Relaxed structures from a DFT study of Al substituting for Si at the coincidence interface of Pnma NiSi(010) with two sheets of graphene

They can include metastable forms and reference structures, such as a clean host or a free molecule. Learned potentials proposed many of the starting structures, and made any amorphous part.

A slab (AlC84Ni65Si64), relaxed in r2SCAN+rVV10 with the first 58 atoms held:
214
Lattice="5.0979 5.5565 0 -10.1958 11.1131 0 0 0 31.92" pbc="T T F"
C -0.594 2.065 9.863
C 0.781 2.507 9.867
C -1.647 3.036 9.866
C 1.106 3.917 9.866
C -1.322 4.446 9.875
C 2.48 4.359 9.868
C 0.053 4.889 9.871
C -3.749 4.976 9.891
C -2.375 5.417 9.891
C 2.805 5.77 9.868
C -4.802 5.947 9.9
C 4.179 6.213 9.862
C 0.378 6.3 9.873
C 1.752 6.742 9.866
C -2.049 6.828 9.9
C -0.675 7.27 9.892
C -4.477 7.357 9.908
C -3.103 7.799 9.903
C -6.905 7.886 9.902
C 2.077 8.152 9.867
C -5.531 8.328 9.909
C -0.35 8.68 9.893
C -7.959 8.858 9.888
C 1.024 9.122 9.882
C -2.778 9.209 9.908
C -5.206 9.739 9.904
C -1.403 9.651 9.904
C -3.831 10.181 9.909
C -7.634 10.268 9.876
C -6.26 10.71 9.884
C -1.078 11.061 9.904
C -8.687 11.239 9.863
C -3.506 11.59 9.909
C -2.132 12.033 9.91
C -5.935 12.12 9.878
C -8.362 12.648 9.864
C -4.56 12.562 9.895
C -6.988 13.09 9.866
C -4.235 13.972 9.882
C -6.663 14.5 9.867
C -5.289 14.943 9.87
C -4.963 16.354 9.863
Si -2.741 3.088 13.341
Si 2.358 3.109 13.333
Si -0.199 5.089 13.341
Si -2.754 8.647 13.346
Si -7.851 8.66 13.332
Si -5.306 10.656 13.338
Si -0.206 10.655 13.345
Si -5.287 16.213 13.329
Ni 0.627 1.664 13.402
Ni -1.927 6.532 13.411
Ni 3.173 6.527 13.409
Ni -4.482 7.213 13.417
Ni 0.625 7.204 13.419
Ni -7.029 12.102 13.413
Ni -1.935 12.096 13.412
Ni -4.481 12.772 13.406
C 0.416 1.089 6.505
C -0.637 2.062 6.505
C 2.115 2.941 6.505
C -0.312 3.47 6.506
C 1.062 3.914 6.505
C -2.74 3.999 6.513
C -1.366 4.443 6.511
C 3.815 4.793 6.505
C -3.793 4.972 6.518
C 1.387 5.322 6.506
C 2.761 5.766 6.505
C -1.04 5.852 6.513
C 0.334 6.295 6.511
C -3.468 6.381 6.521
C -2.094 6.825 6.519
C -5.895 6.91 6.524
C 3.087 7.175 6.506
C -4.522 7.354 6.524
C 0.659 7.704 6.513
C -6.949 7.883 6.521
C 2.033 8.148 6.51
C -1.769 8.233 6.521
C -0.395 8.677 6.518
C -4.196 8.762 6.524
C -2.822 9.206 6.524
C -6.624 9.291 6.519
C -5.25 9.735 6.522
C -0.069 10.085 6.521
C -7.677 10.264 6.514
C -2.497 10.614 6.524
C -4.924 11.143 6.519
C -1.123 11.058 6.524
C -3.55 11.587 6.522
C -7.352 11.673 6.511
C -5.978 12.117 6.514
C -8.406 12.646 6.507
C -3.225 12.996 6.519
C -5.653 13.525 6.511
C -4.279 13.969 6.514
C -6.706 14.498 6.507
C -3.953 15.377 6.511
C -5.007 16.35 6.507
Si -0.93 2.233 14.947
Si -3.486 5.945 14.946
Si -6.042 7.804 14.945
Si -0.936 7.796 14.945
Si -3.491 11.512 14.947
Si -6.035 13.361 14.948
Ni 0.729 3.764 14.956
Ni -1.823 4.419 14.961
Ni 3.281 4.428 14.96
Si 1.617 5.947 14.953
Ni -4.379 9.328 14.954
Ni 0.727 9.319 14.954
Ni -6.928 9.989 14.954
Ni -1.83 9.981 14.957
Si -8.588 11.521 14.952
Ni -4.372 14.889 14.956
Ni 0.645 1.666 16.649
Si -2.772 3.159 16.611
Si 2.325 3.178 16.617
Si -0.219 5.015 16.616
Ni -1.903 6.525 16.634
Ni 3.198 6.532 16.647
Ni -4.459 7.212 16.637
Ni 0.645 7.209 16.642
Si -7.876 8.732 16.611
Si -2.776 8.714 16.602
Si -5.33 10.588 16.607
Si -0.227 10.577 16.606
Ni -7.003 12.1 16.645
Ni -1.905 12.092 16.634
Ni -4.457 12.78 16.64
Si -5.316 16.144 16.617
Si -0.95 2.251 18.302
Ni 0.735 3.757 18.305
Ni -1.82 4.427 18.284
Ni 3.286 4.443 18.299
Si -3.51 5.925 18.277
Si 1.597 5.94 18.297
Si -6.061 7.817 18.281
Si -0.962 7.798 18.286
Ni -4.37 9.316 18.276
Ni 0.727 9.305 18.284
Ni -6.92 10.001 18.288
Ni -1.824 9.984 18.274
Si -8.601 11.513 18.304
Si -3.504 11.497 18.276
Si -6.056 13.38 18.291
Ni -4.365 14.887 18.297
Ni -1.926 6.52 19.938
Ni -4.467 7.199 19.927
Ni 0.634 7.211 19.943
Si -2.784 8.699 19.928
Si -5.319 10.601 19.935
Si -0.235 10.571 19.946
Ni -1.913 12.091 19.925
Ni -4.455 12.784 19.927
Ni 0.647 1.665 19.974
Si -2.774 3.163 19.953
Si 2.34 3.179 19.973
Si -0.233 5.026 19.955
Ni 3.195 6.541 19.963
Si -7.867 8.732 19.956
Ni -6.999 12.112 19.957
Si -5.319 16.15 19.971
Ni 0.733 3.754 21.599
Ni -1.841 4.435 21.614
Ni 3.277 4.456 21.646
Si -3.541 5.937 21.645
Si 1.606 5.968 21.628
Si -6.033 7.814 21.586
Si -0.989 7.778 21.623
Ni -4.378 9.317 21.585
Ni 0.715 9.288 21.595
Ni -6.902 10.016 21.604
Ni -1.863 9.968 21.579
Si -3.506 11.533 21.622
Si -6.014 13.359 21.649
Ni -4.361 14.891 21.616
Si -0.969 2.253 21.658
Si -8.577 11.525 21.653
Si -0.216 5.048 23.241
Ni 0.615 7.23 23.236
Si -2.836 8.673 23.232
Si -0.373 10.473 23.226
Ni -1.912 12.141 23.183
Ni 0.647 1.646 23.312
Si 2.323 3.157 23.295
Ni -1.96 6.53 23.287
Si -7.843 8.731 23.277
Si -5.279 10.599 23.262
Ni -6.968 12.12 23.323
Ni -4.419 12.796 23.28
Si -5.333 16.169 23.302
Si -2.819 3.246 23.367
Ni 3.172 6.609 23.357
Ni -4.494 7.138 23.36
Ni 0.777 3.768 24.796
Ni 3.261 4.507 24.796
Ni 0.516 9.202 24.824
Ni -6.87 10 24.834
Ni -4.304 14.896 24.808
Si -0.98 2.414 24.91
Ni -1.7 4.597 24.893
Ni -4.23 9.373 24.859
Si -8.595 11.437 24.931
Si -3.597 5.706 24.963
Si 1.51 5.909 24.988
Si -6.058 7.962 24.984
Si -6.111 13.585 24.98
Si -3.042 11.416 25.133
Si -0.645 6.938 25.259
Ni -0.744 11.359 25.289
Ni -5.195 11.652 25.311
Al -1.787 9.205 25.557

A slab (AlC84Ni65Si64), relaxed in r2SCAN+rVV10 with the first 58 atoms held:
214
Lattice="5.0979 5.5565 0 -10.1958 11.1131 0 0 0 31.92" pbc="T T F"
C -0.594 2.065 9.863
C 0.781 2.507 9.867
C -1.647 3.036 9.866
C 1.106 3.917 9.866
C -1.322 4.446 9.875
C 2.48 4.359 9.868
C 0.053 4.889 9.871
C -3.749 4.976 9.891
C -2.375 5.417 9.891
C 2.805 5.77 9.868
C -4.802 5.947 9.9
C 4.179 6.213 9.862
C 0.378 6.3 9.873
C 1.752 6.742 9.866
C -2.049 6.828 9.9
C -0.675 7.27 9.892
C -4.477 7.357 9.908
C -3.103 7.799 9.903
C -6.905 7.886 9.902
C 2.077 8.152 9.867
C -5.531 8.328 9.909
C -0.35 8.68 9.893
C -7.959 8.858 9.888
C 1.024 9.122 9.882
C -2.778 9.209 9.908
C -5.206 9.739 9.904
C -1.403 9.651 9.904
C -3.831 10.181 9.909
C -7.634 10.268 9.876
C -6.26 10.71 9.884
C -1.078 11.061 9.904
C -8.687 11.239 9.863
C -3.506 11.59 9.909
C -2.132 12.033 9.91
C -5.935 12.12 9.878
C -8.362 12.648 9.864
C -4.56 12.562 9.895
C -6.988 13.09 9.866
C -4.235 13.972 9.882
C -6.663 14.5 9.867
C -5.289 14.943 9.87
C -4.963 16.354 9.863
Si -2.741 3.088 13.341
Si 2.358 3.109 13.333
Si -0.199 5.089 13.341
Si -2.754 8.647 13.346
Si -7.851 8.66 13.332
Si -5.306 10.656 13.338
Si -0.206 10.655 13.345
Si -5.287 16.213 13.329
Ni 0.627 1.664 13.402
Ni -1.927 6.532 13.411
Ni 3.173 6.527 13.409
Ni -4.482 7.213 13.417
Ni 0.625 7.204 13.419
Ni -7.029 12.102 13.413
Ni -1.935 12.096 13.412
Ni -4.481 12.772 13.406
C 0.428 1.013 6.507
C -0.625 1.986 6.507
C 2.128 2.865 6.507
C -0.3 3.394 6.508
C 1.074 3.838 6.507
C -2.728 3.924 6.514
C -1.354 4.367 6.512
C 3.827 4.717 6.507
C -3.781 4.896 6.52
C 1.399 5.247 6.508
C 2.773 5.69 6.507
C -1.028 5.776 6.514
C 0.346 6.22 6.512
C -3.456 6.305 6.522
C -2.082 6.749 6.52
C -5.883 6.834 6.525
C 3.099 7.099 6.508
C -4.509 7.278 6.525
C 0.671 7.628 6.514
C -6.937 7.807 6.523
C 2.045 8.072 6.512
C -1.756 8.157 6.522
C -0.383 8.601 6.52
C -4.184 8.686 6.526
C -2.81 9.13 6.526
C -6.612 9.215 6.521
C -5.238 9.659 6.524
C -0.057 10.009 6.522
C -7.665 10.188 6.516
C -2.485 10.538 6.526
C -1.111 10.982 6.526
C -4.912 11.068 6.521
C -3.538 11.511 6.524
C -7.34 11.597 6.513
C -5.966 12.041 6.516
C -8.394 12.57 6.508
C -3.213 12.92 6.521
C -5.641 13.449 6.513
C -4.267 13.893 6.516
C -6.694 14.422 6.508
C -3.941 15.301 6.513
C -4.995 16.274 6.508
Si -0.928 2.232 14.948
Si -3.486 5.944 14.944
Si -6.044 7.806 14.945
Si -0.937 7.796 14.944
Si -3.492 11.515 14.948
Ni 0.731 3.763 14.955
Ni -1.822 4.418 14.961
Ni 3.284 4.427 14.962
Si 1.619 5.945 14.951
Ni -4.38 9.329 14.953
Ni 0.727 9.318 14.952
Ni -6.929 9.99 14.956
Ni -1.831 9.982 14.955
Si -8.586 11.523 14.954
Si -6.035 13.36 14.95
Ni -4.372 14.89 14.954
Si -2.771 3.153 16.607
Si 2.327 3.178 16.622
Si -0.217 5.013 16.616
Ni -1.904 6.522 16.629
Ni 3.202 6.529 16.648
Ni -4.463 7.213 16.634
Ni 0.645 7.206 16.635
Si -7.877 8.737 16.613
Si -2.779 8.712 16.598
Si -5.331 10.593 16.606
Si -0.231 10.578 16.601
Ni -1.907 12.095 16.636
Ni -4.457 12.783 16.642
Si -5.311 16.143 16.62
Ni 0.648 1.665 16.651
Ni -7.003 12.102 16.652
Si -0.943 2.247 18.304
Ni 0.738 3.755 18.308
Ni -1.823 4.424 18.274
Ni 3.291 4.441 18.301
Si -3.514 5.92 18.268
Si 1.598 5.937 18.293
Si -6.064 7.824 18.28
Si -0.963 7.797 18.278
Ni -4.372 9.32 18.271
Ni 0.724 9.301 18.275
Ni -6.918 10.006 18.292
Ni -1.828 9.984 18.268
Si -8.599 11.519 18.317
Si -3.507 11.5 18.279
Si -6.047 13.381 18.299
Ni -4.359 14.889 18.3
Si -2.782 3.16 19.941
Si -0.242 5.028 19.945
Ni -1.933 6.514 19.924
Ni -4.471 7.198 19.919
Ni 0.629 7.209 19.936
Si -2.791 8.694 19.915
Si -5.312 10.596 19.947
Si -0.241 10.568 19.934
Ni -1.912 12.098 19.92
Ni -4.446 12.785 19.938
Ni 0.653 1.664 19.994
Si 2.35 3.183 19.981
Ni 3.196 6.533 19.953
Si -7.865 8.746 19.971
Ni -6.988 12.114 19.967
Si -5.31 16.144 19.987
Si -1.002 2.264 21.636
Ni 0.725 3.765 21.575
Ni -1.859 4.426 21.61
Si -3.551 5.93 21.622
Si 1.602 5.96 21.617
Si -6.026 7.822 21.585
Si -0.994 7.764 21.606
Ni -4.36 9.317 21.6
Ni 0.705 9.278 21.588
Ni -6.883 10.017 21.629
Ni -1.862 9.961 21.55
Si -3.498 11.53 21.63
Ni -4.345 14.901 21.649
Ni 3.284 4.462 21.661
Si -8.559 11.517 21.667
Si -5.996 13.375 21.652
Ni 0.613 1.697 23.207
Si -0.223 5.013 23.238
Ni 0.602 7.215 23.229
Si -2.782 8.65 23.239
Si -0.386 10.491 23.186
Ni -1.905 12.152 23.18
Si 2.323 3.146 23.292
Ni -1.969 6.484 23.256
Ni 3.148 6.615 23.349
Ni -4.484 7.138 23.348
Si -7.83 8.74 23.314
Si -5.258 10.588 23.292
Ni -6.932 12.128 23.294
Ni -4.399 12.794 23.295
Si -5.316 16.215 23.327
Si -2.838 3.241 23.387
Ni 0.774 3.73 24.807
Ni 3.258 4.522 24.792
Ni 0.42 9.188 24.794
Ni -4.305 14.93 24.808
Si -0.958 2.365 24.927
Ni -1.708 4.574 24.895
Si -3.619 5.679 24.93
Ni -4.187 9.362 24.88
Ni -6.841 9.963 24.866
Si 1.465 5.885 24.978
Si -6.021 7.935 25.019
Si -6.103 13.595 24.968
Si -3.087 11.466 25.099
Al -8.585 11.625 25.057
Si -0.726 6.988 25.201
Ni -0.798 11.297 25.288
Ni -5.244 11.649 25.34
Si -1.842 9.236 25.431

A slab (AlC84Ni65Si64), relaxed in r2SCAN+rVV10 with the first 58 atoms held:
214
Lattice="5.0979 5.5565 0 -10.1958 11.1131 0 0 0 31.92" pbc="T T F"
C -0.594 2.065 9.863
C 0.781 2.507 9.867
C -1.647 3.036 9.866
C 1.106 3.917 9.866
C -1.322 4.446 9.875
C 2.48 4.359 9.868
C 0.053 4.889 9.871
C -3.749 4.976 9.891
C -2.375 5.417 9.891
C 2.805 5.77 9.868
C -4.802 5.947 9.9
C 4.179 6.213 9.862
C 0.378 6.3 9.873
C 1.752 6.742 9.866
C -2.049 6.828 9.9
C -0.675 7.27 9.892
C -4.477 7.357 9.908
C -3.103 7.799 9.903
C -6.905 7.886 9.902
C 2.077 8.152 9.867
C -5.531 8.328 9.909
C -0.35 8.68 9.893
C -7.959 8.858 9.888
C 1.024 9.122 9.882
C -2.778 9.209 9.908
C -5.206 9.739 9.904
C -1.403 9.651 9.904
C -3.831 10.181 9.909
C -7.634 10.268 9.876
C -6.26 10.71 9.884
C -1.078 11.061 9.904
C -8.687 11.239 9.863
C -3.506 11.59 9.909
C -2.132 12.033 9.91
C -5.935 12.12 9.878
C -8.362 12.648 9.864
C -4.56 12.562 9.895
C -6.988 13.09 9.866
C -4.235 13.972 9.882
C -6.663 14.5 9.867
C -5.289 14.943 9.87
C -4.963 16.354 9.863
Si -2.741 3.088 13.341
Si 2.358 3.109 13.333
Si -0.199 5.089 13.341
Si -2.754 8.647 13.346
Si -7.851 8.66 13.332
Si -5.306 10.656 13.338
Si -0.206 10.655 13.345
Si -5.287 16.213 13.329
Ni 0.627 1.664 13.402
Ni -1.927 6.532 13.411
Ni 3.173 6.527 13.409
Ni -4.482 7.213 13.417
Ni 0.625 7.204 13.419
Ni -7.029 12.102 13.413
Ni -1.935 12.096 13.412
Ni -4.481 12.772 13.406
C 0.422 1.077 6.506
C -0.631 2.05 6.507
C 2.122 2.929 6.507
C -0.306 3.458 6.508
C 1.068 3.902 6.507
C -2.734 3.988 6.514
C -1.36 4.432 6.512
C 3.821 4.781 6.507
C -3.787 4.961 6.52
C 1.393 5.311 6.508
C -1.034 5.84 6.514
C 2.767 5.755 6.507
C 0.34 6.284 6.512
C -3.462 6.369 6.522
C -2.088 6.813 6.52
C -5.889 6.898 6.525
C 3.093 7.163 6.507
C -4.516 7.342 6.525
C 0.665 7.692 6.514
C -6.943 7.871 6.523
C 2.039 8.136 6.511
C -1.763 8.221 6.522
C -0.389 8.665 6.52
C -4.19 8.75 6.525
C -2.816 9.194 6.525
C -6.618 9.279 6.521
C -5.244 9.723 6.523
C -0.063 10.073 6.522
C -7.671 10.253 6.515
C -2.491 10.602 6.525
C -1.117 11.046 6.525
C -4.918 11.132 6.521
C -3.545 11.576 6.523
C -7.346 11.661 6.512
C -5.972 12.105 6.515
C -8.4 12.634 6.508
C -3.219 12.984 6.521
C -5.647 13.513 6.512
C -4.273 13.957 6.515
C -6.7 14.486 6.508
C -3.947 15.365 6.512
C -5.001 16.338 6.508
Si -0.93 2.233 14.946
Si -3.486 5.943 14.945
Si -6.045 7.806 14.944
Si -0.935 7.794 14.947
Si -3.492 11.514 14.947
Si -6.035 13.361 14.948
Ni 0.73 3.764 14.957
Ni -1.822 4.418 14.963
Ni 3.283 4.428 14.961
Si 1.618 5.945 14.952
Ni -4.38 9.328 14.951
Ni 0.728 9.319 14.954
Ni -6.928 9.989 14.957
Ni -1.831 9.981 14.956
Si -8.586 11.521 14.951
Ni -4.371 14.889 14.954
Ni 0.648 1.664 16.646
Si -2.769 3.157 16.614
Si 2.331 3.176 16.617
Si -0.22 5.015 16.617
Ni -1.904 6.522 16.634
Ni 3.203 6.529 16.643
Ni -4.464 7.212 16.631
Ni 0.648 7.208 16.639
Si -7.879 8.737 16.615
Si -2.783 8.712 16.597
Si -5.332 10.592 16.605
Si -0.231 10.579 16.603
Ni -7.003 12.101 16.648
Ni -1.909 12.096 16.634
Ni -4.459 12.784 16.639
Si -5.311 16.142 16.619
Si -0.943 2.243 18.302
Ni 0.743 3.751 18.294
Ni -1.82 4.422 18.288
Ni 3.293 4.44 18.299
Si -3.516 5.921 18.27
Si 1.608 5.939 18.292
Si -6.062 7.821 18.282
Si -0.962 7.805 18.273
Ni -4.374 9.322 18.271
Ni 0.725 9.303 18.281
Ni -6.922 10.006 18.293
Ni -1.835 9.989 18.261
Si -8.601 11.522 18.315
Si -3.512 11.504 18.279
Si -6.051 13.378 18.299
Ni -4.362 14.89 18.304
Si -2.772 3.141 19.946
Si -0.206 5.034 19.931
Ni -1.926 6.522 19.903
Ni -4.472 7.198 19.923
Ni 0.633 7.2 19.938
Si -2.789 8.693 19.914
Si -5.315 10.598 19.943
Si -0.26 10.578 19.921
Ni -1.92 12.099 19.926
Ni -4.453 12.785 19.942
Ni 0.647 1.668 19.993
Si 2.341 3.185 19.977
Ni 3.2 6.534 19.966
Si -7.867 8.739 19.965
Ni -6.995 12.115 19.97
Si -5.312 16.151 19.982
Ni -1.809 4.457 21.509
Ni 0.673 9.264 21.515
Ni 0.739 3.764 21.6
Si -3.553 5.893 21.612
Si -1.014 7.747 21.61
Si -6.014 7.813 21.591
Ni -4.363 9.314 21.596
Ni -1.871 9.943 21.569
Ni -6.894 10.018 21.611
Si -3.5 11.518 21.626
Ni -4.356 14.899 21.635
Si -0.988 2.276 21.677
Ni 3.279 4.468 21.653
Si 1.622 6 21.66
Si -8.574 11.533 21.672
Si -6.011 13.37 21.657
Si -0.253 5.01 23.24
Ni 0.56 7.222 23.238
Si -0.354 10.437 23.194
Ni -1.893 12.124 23.161
Ni 0.658 1.665 23.341
Si 2.331 3.169 23.297
Ni -2.005 6.446 23.251
Si -2.808 8.62 23.26
Si -7.825 8.713 23.275
Si -5.275 10.584 23.277
Ni -6.959 12.122 23.325
Ni -4.407 12.785 23.286
Si -5.329 16.196 23.314
Al -2.887 3.419 23.431
Ni 3.188 6.649 23.398
Ni -4.488 7.075 23.382
Ni 0.812 3.806 24.825
Ni 3.268 4.525 24.793
Ni -6.864 9.963 24.841
Ni -4.293 14.898 24.797
Si -0.965 2.505 24.898
Si 1.513 5.946 24.937
Ni 0.179 9.108 24.902
Ni -4.219 9.355 24.877
Si -8.565 11.434 24.943
Si -3.667 5.533 25.002
Si -6.03 7.922 24.992
Si -6.111 13.603 24.975
Ni -1.607 4.724 25.062
Si -3.11 11.474 25.059
Si -0.741 6.956 25.212
Ni -0.849 11.291 25.295
Ni -5.251 11.653 25.323
Si -1.991 9.265 25.558

A slab (AlC84Ni65Si64), relaxed in r2SCAN+rVV10 with the first 58 atoms held:
214
Lattice="5.0979 5.5565 0 -10.1958 11.1131 0 0 0 31.92" pbc="T T F"
C -0.594 2.065 9.863
C 0.781 2.507 9.867
C -1.647 3.036 9.866
C 1.106 3.917 9.866
C -1.322 4.446 9.875
C 2.48 4.359 9.868
C 0.053 4.889 9.871
C -3.749 4.976 9.891
C -2.375 5.417 9.891
C 2.805 5.77 9.868
C -4.802 5.947 9.9
C 4.179 6.213 9.862
C 0.378 6.3 9.873
C 1.752 6.742 9.866
C -2.049 6.828 9.9
C -0.675 7.27 9.892
C -4.477 7.357 9.908
C -3.103 7.799 9.903
C -6.905 7.886 9.902
C 2.077 8.152 9.867
C -5.531 8.328 9.909
C -0.35 8.68 9.893
C -7.959 8.858 9.888
C 1.024 9.122 9.882
C -2.778 9.209 9.908
C -5.206 9.739 9.904
C -1.403 9.651 9.904
C -3.831 10.181 9.909
C -7.634 10.268 9.876
C -6.26 10.71 9.884
C -1.078 11.061 9.904
C -8.687 11.239 9.863
C -3.506 11.59 9.909
C -2.132 12.033 9.91
C -5.935 12.12 9.878
C -8.362 12.648 9.864
C -4.56 12.562 9.895
C -6.988 13.09 9.866
C -4.235 13.972 9.882
C -6.663 14.5 9.867
C -5.289 14.943 9.87
C -4.963 16.354 9.863
Si -2.741 3.088 13.341
Si 2.358 3.109 13.333
Si -0.199 5.089 13.341
Si -2.754 8.647 13.346
Si -7.851 8.66 13.332
Si -5.306 10.656 13.338
Si -0.206 10.655 13.345
Si -5.287 16.213 13.329
Ni 0.627 1.664 13.402
Ni -1.927 6.532 13.411
Ni 3.173 6.527 13.409
Ni -4.482 7.213 13.417
Ni 0.625 7.204 13.419
Ni -7.029 12.102 13.413
Ni -1.935 12.096 13.412
Ni -4.481 12.772 13.406
C 0.403 1.06 6.504
C -0.651 2.033 6.504
C 2.102 2.912 6.505
C -0.326 3.442 6.505
C 1.048 3.885 6.505
C -2.753 3.971 6.512
C -1.379 4.415 6.51
C 3.801 4.765 6.505
C -3.807 4.944 6.518
C 1.373 5.294 6.506
C 2.748 5.738 6.505
C -1.054 5.823 6.512
C 0.32 6.267 6.51
C -3.482 6.352 6.52
C -2.108 6.796 6.518
C -5.909 6.881 6.523
C 3.073 7.146 6.505
C -4.535 7.325 6.523
C 0.645 7.675 6.512
C -6.963 7.854 6.521
C 2.019 8.119 6.509
C -1.782 8.204 6.52
C -0.408 8.648 6.518
C -4.21 8.733 6.523
C -2.836 9.177 6.523
C -6.637 9.263 6.518
C -5.263 9.707 6.521
C -0.083 10.056 6.52
C -7.691 10.236 6.513
C -2.51 10.586 6.523
C -1.137 11.03 6.523
C -4.938 11.115 6.519
C -7.366 11.644 6.51
C -3.564 11.559 6.521
C -5.992 12.088 6.513
C -8.419 12.617 6.506
C -3.239 12.967 6.519
C -5.666 13.496 6.51
C -4.292 13.94 6.513
C -6.72 14.469 6.506
C -3.967 15.348 6.51
C -5.021 16.322 6.506
Si -0.928 2.233 14.945
Si -3.488 5.943 14.944
Si -6.045 7.804 14.946
Si -0.935 7.798 14.944
Si -3.491 11.515 14.948
Si -6.035 13.362 14.948
Ni 0.732 3.764 14.956
Ni -1.823 4.418 14.96
Ni 3.284 4.428 14.959
Si 1.618 5.945 14.952
Ni -4.381 9.329 14.956
Ni 0.727 9.319 14.959
Ni -6.929 9.989 14.955
Ni -1.831 9.982 14.956
Si -8.587 11.521 14.951
Ni -4.371 14.889 14.954
Ni 0.65 1.664 16.648
Si -2.769 3.154 16.609
Si 2.33 3.178 16.618
Si -0.217 5.014 16.614
Ni -1.903 6.524 16.622
Ni 3.204 6.527 16.641
Ni -4.462 7.213 16.632
Ni 0.647 7.206 16.643
Si -7.881 8.739 16.615
Si -2.779 8.714 16.602
Si -5.334 10.596 16.603
Si -0.234 10.579 16.608
Ni -7.004 12.103 16.649
Ni -1.91 12.096 16.637
Ni -4.46 12.785 16.639
Si -5.311 16.14 16.62
Si -0.94 2.24 18.299
Ni 0.741 3.75 18.302
Ni -1.815 4.424 18.271
Ni 3.293 4.439 18.303
Si -3.507 5.923 18.268
Si 1.607 5.928 18.288
Si -6.069 7.827 18.276
Si -0.968 7.794 18.278
Ni -4.381 9.324 18.265
Ni 0.724 9.303 18.282
Ni -6.922 10.009 18.294
Ni -1.834 9.987 18.276
Si -8.599 11.521 18.315
Si -3.515 11.506 18.282
Si -6.051 13.378 18.302
Ni -4.363 14.891 18.307
Si -2.749 3.143 19.92
Si -0.231 5.022 19.948
Ni -1.931 6.511 19.933
Ni -4.48 7.202 19.91
Ni 0.638 7.195 19.911
Si -2.806 8.679 19.897
Si -5.314 10.605 19.946
Si -0.242 10.585 19.932
Ni -1.919 12.109 19.918
Ni -4.454 12.792 19.946
Ni 0.652 1.667 19.99
Si 2.338 3.189 19.985
Ni 3.203 6.534 19.968
Si -7.863 8.744 19.973
Ni -6.996 12.12 19.974
Si -5.313 16.149 19.986
Ni 0.749 9.256 21.49
Ni -1.893 9.974 21.479
Ni 0.727 3.765 21.614
Ni -1.845 4.431 21.593
Si -3.571 5.916 21.622
Si 1.6 5.993 21.632
Si -6.016 7.804 21.601
Si -0.987 7.807 21.583
Ni -4.373 9.327 21.595
Ni -6.891 10.02 21.624
Si -3.489 11.545 21.639
Ni -4.359 14.904 21.639
Si -0.973 2.258 21.668
Ni 3.268 4.468 21.663
Si -8.573 11.533 21.677
Si -6.015 13.373 21.664
Si -0.235 5.075 23.226
Ni -1.976 6.522 23.22
Ni 0.586 7.277 23.237
Si -2.776 8.701 23.233
Al -0.407 10.322 23.241
Ni -1.905 12.176 23.214
Ni 0.64 1.659 23.342
Si 2.317 3.161 23.311
Ni -4.462 7.16 23.342
Si -7.835 8.745 23.299
Si -5.257 10.594 23.29
Ni -6.953 12.122 23.337
Ni -4.414 12.806 23.288
Si -5.348 16.184 23.327
Si -2.886 3.304 23.372
Ni 3.149 6.637 23.364
Ni 0.748 3.814 24.788
Ni 3.229 4.531 24.799
Ni -4.304 14.899 24.82
Si -1.007 2.466 24.88
Ni -1.726 4.642 24.895
Si -3.639 5.721 24.935
Ni -4.201 9.383 24.893
Ni -6.845 9.988 24.86
Si -8.571 11.425 24.93
Si 1.474 5.957 24.986
Si -6.012 7.935 24.981
Ni 0.542 9.166 25.002
Si -6.121 13.607 24.984
Si -3.051 11.446 25.121
Si -0.755 6.966 25.207
Ni -5.199 11.672 25.33
Si -1.785 9.239 25.4
Ni -0.784 11.314 25.355
